{"compound": "cubic V3Zn3N", "space_group": "Fd-3m", "method": "r2SCAN", "wavelength (dip in reflectance) [nm]": 600, "reflectance (dip in reflectance) [%]": 47}
{"compound": "monoclinic Ti4C2O", "space_group": "C2/m", "method": "r2SCAN", "interband ε2 (3 eV)": 12, "interband ε2 (5 eV)": 10}
{"compound": "trigonal CaAgAlF6", "space_group": "P-31c", "method": "r2SCAN", "hole mass (in the ab plane) [m_e]": 8.9, "hole mass (along c) [m_e]": 6.5}
{"compound": "cubic Mg4Rh7Ge6", "space_group": "Im-3m", "method": "r2SCAN", "absorption of a small sphere in water (400 to 700 nm) [μm²/μm³]": 14, "absorption of a small sphere in water (700 to 1350 nm) [μm²/μm³]": 5.9}
{"compound": "KMgMoCl6", "space_group": "P-31c", "method": "r2SCAN+U+rVV10", "nearest neighbours (Mo–Cl) [Å]": 2.47, "nearest neighbours (Mg–Cl) [Å]": 2.50, "nearest neighbours (K–Cl) [Å]": 3.07}
{"compound": "Cu2WTe4", "space_group": "I-42m", "method": "r2SCAN+rVV10", "mean Bader basin volume (Cu) [Å³]": 15.3, "mean Bader basin volume (W) [Å³]": 18.4, "mean Bader basin volume (Te) [Å³]": 36.4}
{"compound": "hexagonal Zr2CoAs2", "space_group": "P63/mmc", "method": "r2SCAN", "volume [Å³ per atom]": 17.4}
{"compound": "monoclinic CdMn2Br6", "space_group": "C2/m", "method": "r2SCAN+U+rVV10", "hole mass (along b) [m_e]": 0.65, "hole mass (along a) [m_e]": 24}